First-principles data

formula & symmetry & theory & remark & enthalpy of mixing ΔH$_{mix}$ from the P$\bar{6}$2m end members LiLaPd and CdLaPd [meV atom⁻¹] \\
\hline
Pd$_{3}$La$_{3}$Cd$_{2}$Li & Amm2 & OFR2 & doubtful: it includes the strain energy of another functional's geometry & 3.904 \\
Pd$_{3}$La$_{3}$CdLi$_{2}$ & Amm2 & OFR2 & doubtful: it includes the strain energy of another functional's geometry & 3.123 \\